Calculations on PbSiGe<sub>2</sub> (space group No. 115) with PBE (remark: doubtful) yield a density of states N(E) averaged over approximately E<sub>F</sub> ± 0.2 eV of 0.091 states/eV per atom.
Calculations on Si<sub>3</sub>C<sub>2</sub>Ge (space group No. 119) (-3% biaxial strain in the (001) plane) with PBEsol yield a density of states N(E) averaged over approximately E<sub>F</sub> ± 0.2 eV of 0.232 states/eV per atom and an average in-plane stress (σ<sub>xx</sub> + σ<sub>yy</sub>)/2 (tensile > 0) of -7.635 GPa.
Calculations on TiVGe<sub>4</sub> (space group No. 22) (+2% uniaxial strain along [010]) with LDA yield a density of states N(E) averaged over approximately E<sub>F</sub> ± 0.2 eV of 0.479 states/eV per atom.
With PBEsol, we obtain for PdCu<sub>2</sub>AuSn<sub>2</sub> (space group No. 107) a density of states N(E) averaged over approximately E<sub>F</sub> ± 0.2 eV of 0.293 states/eV per atom, a Drude plasma energy ħω_p averaged over directions of 6.808 eV, a basal-plane Drude plasma energy ħω_p of 7.575 eV, a ħω_p,c of 4.926 eV, a ρ × λ (directional average) of 10.89 10⁻¹⁶ Ω m² and a ρ<sub>0λ</sub> within the basal plane of 9.000 10⁻¹⁶ Ω m².
With PBEsol, we obtain for Li<sub>2</sub>PtIn (space group No. 216) a density of states N(E) averaged over approximately E<sub>F</sub> ± 0.2 eV of 0.352 states/eV per atom, an average Fermi velocity of 8.792 10⁵ m/s, a Drude plasma energy ħω_p averaged over directions of 7.100 eV and a ρ × λ (directional average) of 9.322 10⁻¹⁶ Ω m².
Calculations on RuNiCuAl (space group No. 99) (+2% uniaxial strain along [001], other dimensions held) with WC yield a density of states N(E) averaged over approximately E<sub>F</sub> ± 0.2 eV of 1.007 states/eV per atom, an average Fermi velocity of 2.575 10⁵ m/s, an E<sub>strained</sub> − E<sub>unstrained</sub> of 4.003 meV per atom and a uniaxial stress (+ tensile, − compressive) of 4.968 GPa.
With PBEsol, we obtain for RuFeAl2 (space group P4/mmm) (at 2 GPa) a density of states N(E) averaged over approximately E<sub>F</sub> ± 0.2 eV of 0.931 states/eV per atom, an average Fermi velocity of 3.503 10⁵ m/s and a spin polarization ratio near the Fermi energy of -46.56 %.
With PBEsol, we obtain for Nb4TaN5 (space group P-6m2) (+2% uniaxial strain along [0001], other dimensions held) a density of states N(E) averaged over approximately E<sub>F</sub> ± 0.2 eV of 0.083 states/eV per atom, an E<sub>strained</sub> − E<sub>unstrained</sub> of 10.17 meV per atom and a uniaxial stress (+ tensile, − compressive) of 15.49 GPa.
Calculations on CoAg (space group No. 65) with PBE yield a density of states N(E) averaged over approximately E<sub>F</sub> ± 0.2 eV of 1.059 states/eV per atom, an average Fermi velocity of 3.304 10⁵ m/s, a spin polarization ratio near the Fermi energy of -73.34 % and a max. atomic spin moment m<sub>s</sub> of 1.795 Bohr magnetons.
With r2SCAN, we obtain for BiSbSe3 (space group Immm) a density of states N(E) averaged over approximately E<sub>F</sub> ± 0.2 eV of 0.427 states/eV per atom.
With r2SCAN, we obtain for BiTiO3 (space group R-3c) a density of states N(E) averaged over approximately E<sub>F</sub> ± 0.2 eV of 0.374 states/eV per atom.
Calculations on HfZr2TiN4 (space group Pmm2) (-2% biaxial strain in the (001) plane) with SCAN yield a density of states N(E) averaged over approximately E<sub>F</sub> ± 0.2 eV of 0.248 states/eV per atom.
With PBEsol, we obtain for Fe<sub>6</sub>CoPt (space group No. 123) a density of states N(E) averaged over approximately E<sub>F</sub> ± 0.2 eV of 0.636 states/eV per atom, a spin polarization ratio near the Fermi energy of -38.59 % and a max. atomic spin moment m<sub>s</sub> of 2.692 Bohr magnetons.
With rev-vdW-DF2, we obtain for Li<sub>2</sub>RhIn (space group No. 216) a density of states N(E) averaged over approximately E<sub>F</sub> ± 0.2 eV of 0.368 states/eV per atom and an average Fermi velocity of 7.393 10⁵ m/s.
Calculations on ScCrH<sub>2</sub> (space group No. 47) (-1% uniaxial strain along [001]) with r2SCAN yield a density of states N(E) averaged over approximately E<sub>F</sub> ± 0.2 eV of 0.283 states/eV per atom, an average Fermi velocity of 3.642 10⁵ m/s, a spin polarization ratio near the Fermi energy of -8.58 % and a max. atomic spin moment m<sub>s</sub> of 2.853 Bohr magnetons.
Calculations on Y<sub>2</sub>FeAlO<sub>6</sub> (space group No. 225) (at 20 GPa) with LAK yield a density of states N(E) averaged over approximately E<sub>F</sub> ± 0.2 eV of 0.376 states/eV per atom, a spin polarization ratio near the Fermi energy of -100 % and a max. atomic spin moment m<sub>s</sub> of 0.878 Bohr magnetons.